Computed values

1. C35H27N3O2 [C2]: r2SCAN+rVV10 electron band mass 11.00 m_e
2. triclinic AuP10 [P-1]: r2SCAN+rVV10 effective hole mass for density of states calculations 3.8 m_e, valence-band effective DOS at room temperature 1.9e+20 cm^-3, energy spacing of the two uppermost valence bands 0.15 eV
3. Cu2ZnO4 [I41/a]: r2SCAN ⟨q_Bader⟩(Cu) 1.35 e, ⟨q_Bader⟩(Zn) 1.39 e, ⟨q_Bader⟩(O) -1.02 e
4. monoclinic C4H14Cl4N2Pd [P21/c]: r2SCAN+rVV10 convex hull distance ΔE_hull 45 meV/atom, cohesive energy per atom 3.77 eV per atom, density ρ 2.21 g/cc
5. triclinic C28H22Ag2Cl2O8 [P-1]: r2SCAN+rVV10 bulk modulus divided by modulus of rigidity 3.29, longitudinal sound velocity 3.31 km s⁻¹, shear-wave speed cs 1.54 km s⁻¹, average sound velocity 1.73 km s⁻¹, Debye temperature (ΘD) 240 K, κph,min 0.77 W/(m·K)
6. hexagonal HfMgB4 [P6/mmm]: r2SCAN lightness (L*) 66, redness (a*) 3, CIE b* 0.00, C* value in CIELAB color space 3
7. monoclinic Hg2O4N [P21/c]: HSE06 theoretical minimum direct energy gap 2.56 eV, theoretical band gap including spin-orbit coupling 2.58 eV, theoretical lowest direct bandgap including spin-orbit interaction 2.58 eV
8. monoclinic InLaSr2Se4 [P2/m]: r2SCAN+rVV10 main component Vzz of the EFG tensor at La -6.61 ×10²¹ V/m², EFG asymmetry (La) 0.26, magnitude of the La quadrupole coupling constant 32.9 MHz, highest La NQR frequency 7.00 MHz, main component Vzz of the EFG tensor at In -0.69 ×10²¹ V/m², EFG asymmetry (In) 0.84